Simulation summary

compound & symmetry & system & theory & remark & result \\
\hline
La6WO12 & R-3 & Co on W's site & r2SCAN with HSE06 band edges & - & transition level above valence band (+1/0) 1.23 eV; transition level below conduction band (+1/0) 3.34 eV; transition level above valence band (0/-1) 1.24 eV; transition level below conduction band (0/-1) 3.33 eV \\
Cu$_{2}$YLaO$_{2}$Te$_{2}$ & P4mm & - & r2SCAN + SOC & - & undoped Seebeck coefficient (600 K) 228 μV/K \\
C$_{14}$H$_{13}$N$_{5}$O$_{5}$ & P$\bar{1}$ & F$_{O}$, site 2i at 0.34 0.68 0.61, in equilibrium with the phases into which the crystal would decompose & r2SCAN+rVV10 with HSE06 band edges & further charges may be stable & formation energy with Fermi level at valence band top (charge +1) 0.06 eV \\
AuPdV & I4mm & - & DFT (r2SCAN) & - & field gradient's asymmetry (V) 0.76 \\
ZrNiIr & P63/mmc & - & DFT (r2SCAN) & - & lowest plasmon 8.34 eV; width of hyperbolic range 0.00 eV \\
HoO$_{2}$H$_{2}$Cl & P2$_{1}$/m & at 300 K & r2SCAN+rVV10 & - & four phonon percent of heat carrying phonons scattering 8; tunnelling percent of conductivity 4 \\
GaMn$_{3}$Zr$_{2}$ & R$\bar{3}$m & - & r2SCAN + SOC & - & orbital moments (spins along [−0.10 0.10 1], Zr) -0.005 μB; orbital moments (spins along [110], Zr) -0.011 μB \\
IrRhCa$_{2}$Sb$_{2}$ & Ibam & - & DFT (r2SCAN) & - & field gradient Vzz (Ir) -10.7 ×10²¹ V/m²; field gradient's asymmetry (Ir) 0.36; quadrupole coupling size (Ir) 212 MHz; highest NQR line (Ir) 108 MHz \\
Pd$_{4}$Ni$_{3}$Cr & C2/m & - & DFT (r2SCAN) & - & field gradient Vzz (Cr) -1.13 ×10²¹ V/m²; field gradient's asymmetry (Cr) 0.01; quadrupole coupling size (Cr) 4.11 MHz; highest NQR line (Cr) 2.06 MHz \\
PtNi$_{2}$CoN & P4/mmm & - & r2SCAN + SOC & - & magnetic anisotropy constant 2.80 MJ/m³; magnetic anisotropy energy 0.32 meV per magnetic atom; magnetic anisotropy field 10 T; magnetic hardness parameter 2.71; bound on the energy product 95 kJ/m³ \\
Cu$_{4}$PtPd$_{15}$ & P4/mmm & - & r2SCAN + SOC & - & magnetic anisotropy constant -0.44 MJ/m³; magnetic anisotropy energy -0.11 meV per magnetic atom \\
Fm-3m PbSe(100) on P43212 Y2Ge2O7(001) & - & - & r2SCAN+rVV10 with HSE06 band edges & - & valence offset (film less substrate) 3.26 eV; conduction offset (film less substrate) -2.42 eV \\
Sr2Zr3O8 & C2/m & Nb on Zr's site, site 4h at 0 0.26 0.5 & r2SCAN with HSE06 band edges & further charges may be stable & classical barrier to nonradiative capture (hole capture at charge 0) 2.05 eV \\
Fm-3m PbTe(110) on Fd-3m MgAl2O4(110) & - & - & r2SCAN+rVV10 with HSE06 band edges & this method missed its lab check & conduction offset (film less substrate) -3.75 eV \\
Sc12Co6Zn & Im-3 & - & DFT (r2SCAN) & - & mean spins by Hirshfeld partitioning (Co) 0.72 μB \\
α-PbO2-type SnO2 & Pbcn & holes & HSE06 + SOC & - & Seebeck coefficient at 900 K (doping 1e+18 per cm³) 927 μV/K; Seebeck coefficient at 900 K (doping 1e+19 per cm³) 729 μV/K; Seebeck coefficient at 900 K (doping 1e+20 per cm³) 530 μV/K; Seebeck coefficient at 900 K (doping 1e+21 per cm³) 331 μV/K \\
tetragonal Ag2BeGeSe4 & I-4 & Ge_Be defect & hybrid DFT (HSE06) & further charges may be stable & transition level above valence band (+2/0) 0.80 eV; transition level below conduction band (+2/0) 0.90 eV \\
AlNiCo$_{2}$C & P4/mmm & - & r2SCAN + SOC & - & orbital moments (spins along c, Co) 0.027 μB; orbital moments (spins along a, Co) 0.033 μB \\
K$_{3}$CO$_{3}$F & R$\bar{3}$c & F$_{O}$, in the growth that favours it most & r2SCAN with HSE06 band edges & - & formation energy with Fermi level at valence band top (charge +1) -0.93 eV \\
AgI$_{2}$ & P$\bar{1}$ & - & r2SCAN+rVV10 shifted to the HSE06 gap & - & direct absorption at 589 nm 39 per μm \\
BiCa$_{2}$SrN & P4/mmm & V$_{Bi}$ & DD-RSH-CAM & further charges may be stable & transition level above valence band (+2/+1) 0.10 eV; transition level below conduction band (+2/+1) 0.73 eV; transition level above valence band (+1/0) 0.83 eV; transition level below conduction band (+1/0) 0.00 eV \\
CrVP$_{2}$ & Pmc2$_{1}$ & - & r2SCAN + SOC & - & magnetic anisotropy constant 0.063 MJ/m³; magnetic anisotropy energy 0.011 meV per magnetic atom \\
AlBa$_{3}$O$_{4}$ & Pnma & - & DFT (r2SCAN) & - & energy above hull 0.0 meV/atom; cohesive energy 5.52 eV/atom \\
TcCuBr$_{6}$ & C2/m & - & r2SCAN+rVV10 shifted to the HSE06 gap & - & direct absorption at 589 nm 11 per μm \\